r2SCAN meta-GGA gives amorphous Zr$_{0.4}$La$_{0.38}$Ba$_{0.15}$Ge$_{0.07}$O$_{x}$ (remark: a learned potential made the glass) an ε$_{s}$ of 19.4.
r2SCAN meta-GGA predicts that amorphous Ge31Te38S31 (remark: a learned potential made the glass) has an ε$_{s}$ of 13.8.
r2SCAN meta-GGA predicts that amorphous Si:H (43 at.% H, density 2.019 g/cm³) (remark: a learned potential made the glass) has an ε$_{s}$ of 11.3.
r2SCAN meta-GGA predicts that amorphous Ge–As–Te–Se (48 at.% Ge, 14 at.% As, 30 at.% Te and 8 at.% Se) (remark: a learned potential made the glass) has an ε$_{s}$ of 24.4.
r2SCAN meta-GGA predicts that amorphous Hf$_{0.52}$Ti$_{0.37}$Ta$_{0.11}$O$_{x}$ (remark: a learned potential made the glass) has an ε$_{s}$ of 21.5.
r2SCAN meta-GGA predicts that amorphous Sn72Mg28 oxide (remark: a learned potential made the glass) has an ε$_{s}$ of 12.9.
r2SCAN meta-GGA predicts that amorphous hafnium silicon titanium oxide (Si/(Hf+Si+Ti) = 0.3, Ti/(Hf+Si+Ti) = 0.07) (remark: a learned potential made the glass) has an ε$_{s}$ of 12.7.
r2SCAN meta-GGA predicts that amorphous In$_{0.64}$Ge$_{0.18}$Sn$_{0.18}$O$_{x}$ (remark: a learned potential made the glass) has an ε$_{s}$ of 14.5.
r2SCAN meta-GGA predicts that amorphous Al$_{0.59}$Si$_{0.24}$Li$_{0.17}$O$_{x}$ (remark: a learned potential made the glass) has an ε$_{s}$ of 7.49.
r2SCAN meta-GGA predicts that amorphous Ge–As–Te–Se (27 at.% Ge, 10 at.% As, 24 at.% Te and 39 at.% Se) (remark: a learned potential made the glass) has an ε$_{s}$ of 12.9.
r2SCAN meta-GGA gives amorphous Si-Sr-La-O-N (cation ratio Si:Sr:La = 71:19:10, N/(N+O) = 0.63) (remark: a learned potential made the glass) an ε$_{s}$ of 11.5.
r2SCAN meta-GGA gives amorphous Al-Si-B-O-N (cation ratio Al:Si:B = 53:39:8, N/(N+O) = 0.34) (remark: a learned potential made the glass) an ε$_{s}$ of 7.75.
r2SCAN meta-GGA gives amorphous Si-Mg-O-N (cation ratio Si:Mg = 58:42, N/(N+O) = 0.41) (remark: a learned potential made the glass) an ε$_{s}$ of 8.99.
r2SCAN meta-GGA gives amorphous Sn$_{0.41}$Zn$_{0.36}$Mg$_{0.23}$O$_{x}$ (remark: a learned potential made the glass) an ε$_{s}$ of 14.0.
r2SCAN meta-GGA gives amorphous Hf45Ti24Zr23Al8 oxide (remark: a learned potential made the glass) an ε$_{s}$ of 20.8.
r2SCAN meta-GGA predicts that amorphous tin indium zinc oxide (Sn$_{0.68}$In$_{0.16}$Zn$_{0.16}$O$_{1.76}$) (remark: a learned potential made the glass) has an ε$_{s}$ of 15.1.
r2SCAN meta-GGA gives amorphous Si-Mg-O-N (cation ratio Si:Mg = 78:22, N/(N+O) = 0.25) (remark: a learned potential made the glass) an ε$_{s}$ of 6.25.
r2SCAN meta-GGA predicts that amorphous B-Si-O-N (cation ratio B:Si = 50:50, N/(N+O) = 0.45) (remark: a learned potential made the glass) has an ε$_{s}$ of 4.86.
r2SCAN meta-GGA gives amorphous Al-Hf-La-O-N (cation ratio Al:Hf:La = 37:35:28, N/(N+O) = 0.49) (remark: a learned potential made the glass) an ε$_{s}$ of 18.5.
r2SCAN meta-GGA predicts that amorphous La60Hf23Sc17 oxynitride with 50% N (remark: a learned potential made the glass) has an ε$_{s}$ of 24.9.
r2SCAN meta-GGA predicts that amorphous Si54Ba34P12 oxide (remark: a learned potential made the glass) has an ε$_{s}$ of 8.53.
r2SCAN meta-GGA gives amorphous zirconium hafnium silicon oxide (Hf/(Zr+Hf+Si) = 0.17, Si/(Zr+Hf+Si) = 0.15) (remark: a learned potential made the glass) an ε$_{s}$ of 18.9.
r2SCAN meta-GGA gives amorphous Ga–Ge–Se (28 at.% Ga, 31 at.% Ge and 41 at.% Se) (remark: a learned potential made the glass) an ε$_{s}$ of 15.9.
r2SCAN meta-GGA gives amorphous silicon titanium tellurium oxide (Si/(Si+Ti+Te) = 0.34, Ti/(Si+Ti+Te) = 0.07) (remark: a learned potential made the glass) an ε$_{s}$ of 13.3.